Calculated properties

- bismuth-I, (0001) slab, slab thickness = 7.8 Å: PBEsol+SOC vacuum work function 3.96 eV; vs lab value: Bi (A7, R-3m): work function 4.36 eV (photoelectric)